Task: estimate the HISS result for a regular Si-O bond in the near-interface region of SiO2 on the (001) surface of Si0.75Ge0.25 strained to Si (0.8 Å into the amorphous SiO2 from interface 1, total charge 0, reaction: among the atoms of Si-O + HCl, a step that breaks Cl-H and forms Si-Cl and O-H) (remark: one path at one site in one model; not checked against measurements).
Answer: reaction energy, ΔE 1.30 eV